The band of the O-H stretch of weakly hydrogen-bonded OH bonded to Si (one mode per cell) at the reacting site before the step O-SiMe3* + ZrCp(NMe2)3 → O-Zr(C5H5)(NMe2)2* + SiMe3(NMe2) (earlier: SiMe3(NMe2) binds at O-H and loses NMe2 as HNMe2) on α-cristobalite SiO₂(101) slab bearing 4.9 single silanols (≡Si-OH) per square nanometer of surface (supercell cross-section 1.6 nm²) was studied in r2SCAN+rVV10 (remark: such values missed their lab check in r2SCAN+rVV10; rough for a hydrogen-bonded group), where its anharmonic wavenumber (Morse estimate) equals 3497 cm-1.